Simulation summary

the gas-phase ligand exchange SiH3N(CH3)2 + Al(C2H5)3 → SiH2(CH2CH3)(N(CH3)2) + AlH(C2H5)2 by transition-state theory with Eckart tunneling on r²SCAN-D4//ωB97X-D3(BJ) (remark: not checked against measurements) -> log10 of the high-pressure-limit rate constant (cm³ molecule⁻¹ s⁻¹) at 100 °C -21.8, log10 of the high-pressure-limit rate constant (cm³ molecule⁻¹ s⁻¹) at 200 °C -20.8, log10 of the high-pressure-limit rate constant (cm³ molecule⁻¹ s⁻¹) at 300 °C -20.0, log10 of the high-pressure-limit rate constant (cm³ molecule⁻¹ s⁻¹) at 400 °C -19.5
antipolar orthorhombic Pbca HfO2, epitaxially strained to the (101) plane of the polar phase at -1% biaxial strain, in its own lowest-energy orientation by LDA (remark: not checked against measurements) -> smallest pseudocubic lattice constant 4.928 Å, intermediate pseudocubic lattice parameter 4.990 Å, pseudocubic long-axis length 5.169 Å
gas-phase electron-impact dissociative ionization PdOCl + e⁻ → O⁺ + PdCl + 2e⁻ by PBE0-D3(BJ)//ωB97X-D3(BJ) (remark: not checked against measurements) -> thermochemical onset at 0 K 16.37 eV
wurtzite AlN, Zn(Al) center, global-minimum configuration found for each charge state by DD-r²SCAN (remark: not checked against measurements) -> relaxation volume in charge state -1 with the Fermi level at the valence band maximum 4.1 Å3, relaxation volume for q = -1, EF at the CBM -2.9 Å3, linear strain dependence of the formation energy under in-plane biaxial tension on (001), defect charge -1, Fermi level pinned at the valence band edge -184 meV/%, dE^f/dε under [100] uniaxial tension, charge state -1, EF = EV -66 meV/%
TiAl3 in #139, vacancy-mediated migration of silicon, Al-substitutional, in a pair with V_Al, rich limits at Δμi = 0 or zero vacancy formation energy, whichever is reached first, without other compounds by RPBE on r²SCAN geometries (remark: the same calculation in r2SCAN missed its lab check; an upper bound; diffusion in real samples may be far faster) -> diffusion activation energy at the equilibrium vacancy concentration under Ti-rich conditions 2.62 eV, diffusion activation energy at the equilibrium vacancy concentration under Al-rich conditions 3.14 eV
non-crystalline InGaZnO4 formed by cooling at 3 kelvin per picosecond, Zn atom (bonded to 5 O; 2.87 Å from the defect) at interstitial H (charge -1; as H on metal; nearest metals In at 1.8 Å, Ga at 2.7 Å, Zn at 2.9 Å, Ga at 2.9 Å and In at 2.9 Å) by r²SCAN (remark: not checked against measurements; a learned potential made the glass; usually not the lowest form at this charge; includes a lasting rearrangement of the glass; without the cell's charged background, about 0.2 eV higher per unit of positive charge; with the core hole its sign may differ) -> initial-state Zn 1s binding energy relative to the average for zinc in the defect-free film 0.12 eV, initial-state Zn 1s core-level shift (CLS) from the same atom's binding energy in the pristine structure 0.14 eV
Si(100)-(2×1), with one NH2 and one H on each dimer, and every NH2 on the same side of the row, band of the rock of NH2 bonded to Si (2 modes per cell) at the reacting site after the step N-H* + HfCl4 → N-HfCl3* + HCl, 1.2 nm² cell by r²SCAN+rVV10 (remark: the product may have lower forms) -> intensity-weighted mean harmonic frequency 828 1/cm, harmonic band position after H → D exchange 620 1/cm
gaseous InCl3(PMe3), name: trichloro(trimethylphosphine)indium by r²SCAN-D4//ωB97X-D3(BJ) (remark: not checked against measurements) -> vertical ionization potential 9.29 eV, adiabatic ionization energy (cation is a weakly bound complex of fragments) 8.66 eV, AEA 1.40 eV, vertical electron detachment energy of the anion 2.68 eV
gaseous GaI3, name: gallium triiodide by ωB97X-D3(BJ) -> vibrational wavenumber in the harmonic approximation (mode 1 out of 6, lowest first) 60 1/cm, vibrational wavenumber in the harmonic approximation (mode 2 out of 6, lowest first) 61 1/cm, vibrational wavenumber in the harmonic approximation (mode 3 out of 6, lowest first) 97 1/cm, vibrational wavenumber in the harmonic approximation (mode 4 out of 6, lowest first) 173 1/cm, vibrational wavenumber in the harmonic approximation (mode 5 out of 6, lowest first) 313 1/cm, vibrational wavenumber in the harmonic approximation (mode 6 out of 6, lowest first) 313 1/cm
reaction of MoO2F2 gas with 3 H2 gas to form solid molybdenum, 2 H2O(g) and 2 HF(g) by ωB97M-V with measured sublimation enthalpies (remark: this method missed its lab check) -> heat of reaction at 298 K (ΔH) -1.18 eV
Cu in #225, Ru on Cu's site at the extrinsic stacking fault on (111) by r²SCAN (remark: not checked against measurements) -> ΔE_seg (site adjacent to the fault plane, nearest position, negative = segregation favored) 0.034 eV, E_seg at the most stable site near the fault, negative for binding 0.012 eV
surface-hydroxylated α-Al2O3(0001) with bridge-bonded OH at an areal density of 15.3 nm⁻², gain peak (mostly the O-H stretch of OH bonded to Hf) in the infrared difference spectrum (after less before, reacting groups only, field normal to the surface, 20 cm-1 line width) of the step O-HfCl3* + H2O → O-HfCl2(OH)* + HCl (earlier: HfCl4 binds at O-H and loses Cl as HCl), 1.4 nm² supercell by r²SCAN+rVV10 (remark: such values missed their lab check in r2SCAN+rVV10; the product may have lower forms) -> harmonic normal-mode frequency 3847 1/cm